{"formula": "MnTi4S8", "sg": "C2/m", "xc": "DFT-r2SCAN", "Mn 3d orbital occupancy per atom": 5.3, "band center ε_3d − EF of occupied Mn states [eV]": -3.54, "Ti 3d orbital occupancy per atom": 2.7, "band center ε_3d − EF of occupied Ti states [eV]": -3.49, "S 3p orbital occupancy per atom": 4.7, "band center ε_3p − EF of occupied S states [eV]": -3.78}
{"formula": "Y5Sc5Si6", "sg": "Amm2", "xc": "DFT-r2SCAN", "Y 4d orbital occupancy per atom": 2.1, "band center ε_4d − EF of occupied Y states [eV]": -1.74, "Sc 3d orbital occupancy per atom": 1.8, "band center ε_3d − EF of occupied Sc states [eV]": -1.68, "Si 3p orbital occupancy per atom": 3.3, "band center ε_3p − EF of occupied Si states [eV]": -2.21}
{"formula": "LiSbSeS", "sg": "Cc", "xc": "DFT-r2SCAN", "Sb 5s orbital occupancy per atom": 1.8, "occupied Sb 5s band centre relative to the VBM [eV]": -8.95, "Sb 5p orbital occupancy per atom": 2.5, "Se 4p orbital occupancy per atom": 4.6, "occupied Se 4p band centre relative to the VBM [eV]": -3.20, "S 3p orbital occupancy per atom": 4.9}
{"formula": "Ba2SrReO6", "sg": "R-3", "xc": "DFT-r2SCAN", "Ba 5p orbital occupancy per atom": 5.9, "occupied Ba 5p band centre relative to the VBM [eV]": -13.27, "Re 5d orbital occupancy per atom": 4.0, "occupied Re 5d band centre relative to the VBM [eV]": -6.24, "O 2p orbital occupancy per atom": 5.1, "occupied O 2p band centre relative to the VBM [eV]": -4.25}
{"formula": "Ti3GaC", "sg": "C2/m", "xc": "DFT-r2SCAN", "C 2p orbital occupancy per atom": 3.4, "band center ε_2p − EF of occupied C states [eV]": -3.47}
{"formula": "Ti2Rh9Zn", "sg": "P4/mmm", "xc": "DFT-r2SCAN", "Ti 3d orbital occupancy per atom": 2.7, "band center ε_3d − EF of occupied Ti states [eV]": -2.45, "Rh 4d orbital occupancy per atom": 8.3, "band center ε_4d − EF of occupied Rh states [eV]": -2.78, "Zn 3d orbital occupancy per atom": 10, "band center ε_3d − EF of occupied Zn states [eV]": -7.06}
{"formula": "Ba2CaGa2P4", "sg": "C2/m", "xc": "r2SCAN+rVV10", "Ba 5p orbital occupancy per atom": 6.0, "occupied Ba 5p band centre relative to the VBM [eV]": -13.44, "Ga 4s orbital occupancy per atom": 1.0, "occupied Ga 4s band centre relative to the VBM [eV]": -7.39, "Ga 4p orbital occupancy per atom": 1.9, "P 3p orbital occupancy per atom": 4.4}
{"formula": "GaAl3", "sg": "Pmmm", "xc": "DFT-r2SCAN", "Ga 4s orbital occupancy per atom": 1.1, "band center ε_4s − EF of occupied Ga states [eV]": -5.80, "Ga 4p orbital occupancy per atom": 2.1, "band center ε_4p − EF of occupied Ga states [eV]": -4.50, "Al 3p orbital occupancy per atom": 2.0, "band center ε_3p − EF of occupied Al states [eV]": -4.67}
{"formula": "Sc2Ni", "sg": "Pnma", "xc": "DFT-r2SCAN", "Sc 3d orbital occupancy per atom": 1.9, "band center ε_3d − EF of occupied Sc states [eV]": -1.43, "Ni 3d orbital occupancy per atom": 8.9, "band center ε_3d − EF of occupied Ni states [eV]": -2.07}
{"formula": "C10H12F6O6", "sg": "P21", "xc": "r2SCAN+rVV10", "F 2p orbital occupancy per atom": 5.3, "occupied F 2p band centre relative to the VBM [eV]": -4.93}
{"formula": "Fe2CoRuP2", "sg": "Pmc21", "xc": "DFT-r2SCAN", "Fe 3d orbital occupancy per atom": 6.9, "band center ε_3d − EF of occupied Fe states [eV]": -2.66, "Co 3d orbital occupancy per atom": 7.9, "band center ε_3d − EF of occupied Co states [eV]": -2.44, "Ru 4d orbital occupancy per atom": 7.3, "band center ε_4d − EF of occupied Ru states [eV]": -3.06}
{"formula": "CeAcPa2O8", "sg": "I-4m2", "xc": "DFT-r2SCAN", "Ce 5d orbital occupancy per atom": 1.1, "occupied Ce 5d band centre relative to the VBM [eV]": -5.51, "Ce 4f orbital occupancy per atom": 1.1, "occupied Ce 4f band centre relative to the VBM [eV]": -0.86, "Ac 6d orbital occupancy per atom": 1.1, "occupied Ac 6d band centre relative to the VBM [eV]": -5.47}